DFT results

a learned potential, on a structure that the potential relaxed and DFT didn't predicts that Li4SbO5 (P-1, triclinic) has a MLIP-relaxed volume (no DFT relaxation) of 9.07 Å³ per atom, a MLFF formation energy E_form of the MLFF-optimised structure without DFT re-optimisation of -1.951 eV atom⁻¹ and a ΔE_MLIP vs. competing phases (MLIP-relaxed, not DFT-relaxed) of 79 meV/atom.

DFT-r2SCAN gives LuHf2TaO8 (Fmm2) an average volume per atom of 11.5 Å³ per atom.

r²SCAN linear response, mean field predicts that Na3Mn2NiP3 (P4/nmm, tetragonal) (transition: Néel) has a Néel temperature in the mean-field approximation (linear response) of 1338 K.

r²SCAN+rVV10 predicts that Li5BiS4 (R3m, rhombohedral) has an average volume per atom of 18.4 Å³ per atom.

DFT-r2SCAN gives Mn2CrN4 (Fd-3m) a magnetic moment per atom of 1.14 Bohr magnetons per atom.

AFQMC on cohesion (against r²SCAN) predicts that zinc blende AlP (F-43m, cubic) has an AFQMC correction to the cohesive energy of 0.09 eV atom⁻¹.

G0W0@r²SCAN gives Na2SrSe2 (P-3m1, trigonal) (gap: G0W0, wavelength: 589, thickness: 500) a calculated G₀W₀ quasiparticle gap to which the spectrum is aligned of 4.30 eV.

DFT-HSE06 predicts that Nb2Rh2GaSb (I-42d, tetragonal) has a calculated minimum direct band gap of 0.90 eV.